Q: What does r²SCAN give for ScAl2N3 [Imm2]?
A: The static k value is 10.

Q: What does HSE give for Cu1 Ga1 Hg2 S1 Se3 [P1] (remark: doubtful: it includes the strain energy of another functional's geometry)?
A: The CuHg2GaSe4–CuHg2GaS4 mixing energy (I-4 endmembers as reference) is 2.385 meV per atom.

Task: estimate the PET-OMat-S (machine-learned potential) result for Hg4 Mg2 S1 Se5 [Cm].
Answer: volume 29 Å³/atom

Q: What does SCAN give for Ca3 Se2 Te1 [P-3m1]?
A: The formation energy per atom is -2.1 eV atom⁻¹.

Q: What does WC give for F3 N1 O4 Sn3 [R3]?
A: The formation energy per atom is -1.4 eV atom⁻¹.

Q: What does r²SCAN give for Cu2HgZrSe2Te2 [Fmm2] (+1% biaxial strain in the (100) plane)?
A: The cell length a is 8.361 angstrom, the lattice parameter b is 8.684 angstrom, the lattice parameter c is 12.13 angstrom, the D_calc is 6.273 g/cm3, the average nearest-neighbor distance is 2.535 angstrom and the minimum first-shell coordination distance d_min of Se is 2.435 angstrom.

Task: estimate the DFT-LDA result for In5 Sb3 Te3 [Pmm2] (remark: without LO-TO splitting).
Answer: highest Γ-point phonon frequency 190 cm^-1

Q: What does HSE give for Al1 N3 Sc2 [I4/mmm] (remark: doubtful: two programs disagree under PBEsol)?
A: The lowest q = 0 optical phonon frequency ν_opt (minus sign if imaginary) is 59.81 cm^-1.

Task: estimate the GGA-PBEsol result for Ru1 W1 [Pm-3m] (in the unit cell of TiRu) (remark: doubtful).
Answer: total magnetic moment per atom 0.3 μB per atom

Q: What does SCAN give for Al1 Ca3 Cd2 [P4/mmm]?
A: The mean density of states in a window of roughly ±0.2 eV centred on EF is 0.499 states/eV per atom.

Q: What does r²SCAN give for Ba2 Mg2 S1 Se3 [Pmm2]?
A: The hole conductivity effective mass (directional harmonic mean) is 0.651 mₑ, the highest Γ-point phonon frequency of the simulation cell is 308.0 cm^-1 and the BaMgS2–BaMgSe2 mixing energy (Pmmn endmembers as reference) is -9.129 meV per atom.

Task: estimate the r²SCAN result for HfMnAuRh [F-43m] (remark: without LO-TO splitting).
Answer: highest Γ-point phonon frequency 181 cm^-1